When Ag on Si's site in diamond cubic Si in Fd-3m (charge +1, spin 1, about Cs symmetry, nucleus: Si with 4 Si at 2.35 to 2.36 Å, 3.75 Å from the atom with the most spin, mean of 2 alike) is calculated with HSE06 (remark: the ground state is unsure), the Voronoi spin population of the atom is 0.035 electrons, the N$_{s}$↑ − N$_{s}$↓ in the atom's PAW sphere is 0.002 electrons, the spin-up minus spin-down p occupation in the atom's PAW sphere is 0.014 electrons and the integrated d spin density inside the atomic PAW sphere is 0.001 electrons. When a sulfur dopant on an oxygen site neighboring the oxygen vacancy in baddeleyite-type hafnium oxide (charge -1, spin 1/2, on the O site with 3 Hf at a mean 2.08 Å and the O site with 3 Hf at a mean 2.08 Å, about C1 symmetry, nucleus: Hf with 7 O at 2.07 to 2.26 Å, 3.09 Å from the atom with the most spin) is calculated with HSE06 (remark: this charge is never the stable one), the Voronoi spin population of the atom is 0.175 electrons, the N$_{s}$↑ − N$_{s}$↓ in the atom's PAW sphere is 0.001 electrons, the spin-up minus spin-down p occupation in the atom's PAW sphere is 0.003 electrons and the integrated d spin density inside the atomic PAW sphere is 0.141 electrons.